Computed values

Calculations on MgGa2SnN4 [Pmn21] with TASK yield a computed Eg,dir^TASK − Eg,fund^TASK of 0.00 eV. Calculations on Ge3MoO6 [C2/c, no. 15] with AMSET (on r²SCAN's bands) yield a μn (photodiode) of 3.4 cm² V⁻¹ s⁻¹ and a mobility μp of holes in the photodiode material of 6.5 cm² V⁻¹ s⁻¹.